Simulation summary

cubic KLi₃Ta₄O₁₂ [Im3̄], N_O center, 1 out of 24 by HSE06 => computed highest occupied to lowest unoccupied eigenvalue gap 1.729 eV, M_tot per cell 1 μ_B, highest spin magnetic moment among all atomic sites 0.543 μ_B
Y₂OBr₂, V_Y× center (13-fold site) in a sheet, 20-atom supercell by AM05 (remark: doubtful) => WF 4.02 eV
orthorhombic BaCaCdAs₂(1 1 0) surface [Cmc2₁], 8.6 Å thick layer by BLYP => ionisation energy 2.88 eV
hexagonal TiS [P6₃/mmc], Gd_Ti center, 1 out of 18 by PBEsol => a-axis length 3.241 Å, unit-cell edge length c 6.452 Å, ⟨d⟩ from the doped site to its 6 NNs 2.591 Å, change in average atomic volume 2.864 %